DFT results

crystal  space group  experiment  functional  remark  result
triclinic Y2Ag2USe6  P-1, no. 2  -  r2SCAN+rVV10  -  mean electron mass 2.80 electron masses
trigonal LiEuNiF6  P-31c, no. 163  -  r2SCAN+U  -  net moment 0.00 μB per atom
orthorhombic Sr3Cu2Al9  Immm, no. 71  -  DFT-r2SCAN  -  bulk modulus 59 GPa
cubic MgIrZn2  Fm-3m, no. 225  -  DFT-r2SCAN  -  states at Fermi level with spin-orbit coupling 0.37 per eV per atom; cohesive energy with spin-orbit coupling 3.05 eV/atom
cubic HfPd7  Fm-3m, no. 225  -  DFT-r2SCAN  metallic, and in good metals electrons carry most of the heat  bulk over shear modulus 3.09; longitudinal sound speed 4.64 km/s; transverse sound speed 2.21 km/s; mean sound speed 2.48 km/s; Debye temperature 297 K; minimum lattice thermal conductivity 0.81 W/(m K)
orthorhombic MoRu3P2  Pmc2_1, no. 26  -  DFT-r2SCAN  -  permittivity at 633 nm (ε1) 9.2; permittivity at 633 nm (ε2) 35
tetragonal Tl4InSbCl12  P4/mmm, no. 123  -  r2SCAN+rVV10  -  mean Bader charge (Tl) 0.79 e; mean Bader charge (In) 1.73 e; mean Bader charge (Sb) 2.34 e; mean Bader charge (Cl) -0.60 e
cubic Pd3In  Pm-3m, no. 221  -  DFT-r2SCAN  -  electrons per atom (filled shells, Pd 4d) 9.3; band centre from the Fermi level (filled shells, Pd 4d) -2.47 eV; electrons per atom (filled shells, In 5s) 1.1; band centre from the Fermi level (filled shells, In 5s) -5.99 eV; electrons per atom (filled shells, In 5p) 1.9; band centre from the Fermi level (filled shells, In 5p) -3.61 eV
orthorhombic ScTa2Ru2  Cmcm, no. 63  -  DFT-r2SCAN  -  resistivity times mean free path along worst axis 34.1 ×10⁻¹⁶ Ω m²
monoclinic VWSi4  C2/m, no. 12  -  DFT-r2SCAN  -  interband ε2 (3 eV) 17; interband ε2 (5 eV) 24
monoclinic Mn2Si2O7  C2/m, no. 12  -  r2SCAN+U  -  log moment slope with log volume 0.21; hydrostatic bulk modulus 107 GPa
rhombohedral LaYTe2  R-3m, no. 166  -  r2SCAN+rVV10  -  nearest neighbours (Y–Te) 3.08 Å; nearest neighbours (La–Te) 3.23 Å
orthorhombic SrNi2Sn  Pmma, no. 51  -  DFT-r2SCAN  -  reflectance (450 nm) 50 %; reflectance (550 nm) 51 %; reflectance (633 nm) 56 %; reflectance (650 nm) 56 %
1T-PtSe2  P-3m1  density 9.53 g/cm³  r2SCAN+rVV10  -  shear modulus 30.5 GPa; Young's modulus 74.8 GPa; Poisson ratio 0.23; density 9.23 g/cm³; hydrostatic bulk modulus 22.4 GPa; universal anisotropy index 7.0
triclinic Fr2Np3O8(TeO3)2  P-1, no. 2  -  r2SCAN+U  -  mean Bader basin volume (Fr) 42.0 Å³; mean Bader basin volume (Np) 14.3 Å³; mean Bader basin volume (Te) 23.4 Å³; mean Bader basin volume (O) 16.5 Å³
rhombohedral BaCa2V2O8  R-3m, no. 166  -  DFT-r2SCAN  -  calculated least direct gap 4.12 eV
LaSiF7  P21/c  -  DFT-r2SCAN  -  mean Bader basin volume (La) 17.6 Å³; mean Bader basin volume (Si) 2.3 Å³; mean Bader basin volume (F) 14.1 Å³
monoclinic Cs2Ce2ScS6  C2/m, no. 12  -  r2SCAN+rVV10  -  magnetisation 0.034 T; spin polarisation at Fermi level 100 %
tetragonal Ti4FeZn3  P4/mmm, no. 123  -  DFT-r2SCAN  -  log moment slope with log volume 1.87; hydrostatic bulk modulus 121 GPa
tetragonal Th3Ge2  P4/mbm, no. 127  -  DFT-r2SCAN  metallic, and in good metals electrons carry most of the heat  bulk over shear modulus 1.84; longitudinal sound speed 3.77 km/s; transverse sound speed 2.11 km/s; mean sound speed 2.35 km/s; Debye temperature 235 K; minimum lattice thermal conductivity 0.50 W/(m K)
tetragonal Mo4Ir5Zn  P4/mmm, no. 123  -  DFT-r2SCAN  -  permittivity at 633 nm (ε1) 1.4; permittivity at 633 nm (ε2) 36
tetragonal Cs2TlCaCl5  P4/mmm, no. 123  -  r2SCAN+rVV10 shifted to the HSE06 gap  -  refractive index at 589 nm (across c) 1.72; refractive index at 589 nm (along c) 1.74
tetragonal Zr5Ru4In  P4/mmm, no. 123  -  DFT-r2SCAN  -  plasma frequency 2.47 eV; rms Fermi velocity 3.84 ×10⁵ m/s; resistivity times mean free path 33.9 ×10⁻¹⁶ Ω m²; lowest plasma frequency 2.11 eV; highest plasma frequency 2.64 eV; resistivity times mean free path along best axis 31.6 ×10⁻¹⁶ Ω m²
hexagonal Ti3Nb2Ge3  P6_3/mcm, no. 193  -  DFT-r2SCAN  -  reflectance (450 nm) 47 %; reflectance (550 nm) 53 %; reflectance (633 nm) 55 %; reflectance (650 nm) 55 %